Computed values

Q: What does HISS give for triclinic C8H9NOS in P-1 (at 1.5 GPa)?
A: The calculated direct band gap is 4.931 eV and the hole conductivity effective mass (directional harmonic mean) is 2.150 m₀.

In experiments on unstrained ZnGeAs2 (chalcopyrite, I-42d), the band gap is 1.15 eV (300 K).
Task: estimate the r²SCAN0 result for chalcopyrite ZnGeAs2 (+2.4% uniaxial strain along [100], other dimensions held).
Answer: calculated direct band gap 1.600 eV

Q: What does r²SCAN+D3(BJ)-ATM give for orthorhombic C4H11NO2S in Pmn2_1 (+2.25% shear strain between [100] and [001])?
A: The calculated direct band gap is 6.945 eV.

Q: What does HSE06 give for orthorhombic K2PdS2 in Immm?
A: The calculated direct band gap is 2.841 eV.

Task: estimate the DD-RSH-CAM result for tetragonal Cu2CdHfSe4 in I-42m (-1% uniaxial strain along [001]).
Answer: calculated direct band gap 2.456 eV

Task: estimate the HSE06@PBE result for monoclinic HfWO5 in Pm.
Answer: calculated direct band gap 3.333 eV

Q: What does HSE06@PBE give for orthorhombic SiSe2 (+1.5% biaxial strain in the (001) plane)?
A: The calculated direct band gap is 2.912 eV.

Q: What does DD-r²SCANH give for tetragonal Cd2B2SiO7 in P-42_1m?
A: The calculated direct band gap is 6.409 eV.

Q: What does HSE06 give for Ag4CuCl5 in R3m (+1.6% biaxial strain in the (0001) plane)?
A: The calculated direct band gap is 2.096 eV, the total energy per atom referenced to zero strain is 1.044 meV atom⁻¹ and the mean in-plane normal stress in the tension-positive convention is 0.453 GPa.

Task: estimate the HSE06+D3 result for monoclinic AlF2Br in C2/m.
Answer: calculated direct band gap 5.882 eV

Q: What does HSEsol give for monoclinic ordered Rb1.5K0.5CdPb in Pm?
A: The calculated direct band gap is 0.666 eV.

Q: What does RS-DDH give for orthorhombic CH3SiNO in Pnma?
A: The calculated direct band gap is 9.353 eV.

Task: estimate the GW (G₀W₀@r²SCAN) result for monoclinic Cd5Be3S7Te in Cm.
Answer: calculated direct band gap 2.596 eV and median of the energy distribution of optical transitions 7.120 eV

Q: What does RS-DDH give for cubic KVCl6 in F-43m (-2% uniaxial strain along [111])?
A: The calculated direct band gap is 2.743 eV.

Q: What does HSE06@PBE give for triclinic RbGaBr6 in P1?
A: The calculated direct band gap is 3.437 eV.

Task: estimate the HSE06 result for monoclinic GaCl2 in Cm.
Answer: calculated direct band gap 4.795 eV and hole conductivity effective mass (directional harmonic mean) 0.777 m₀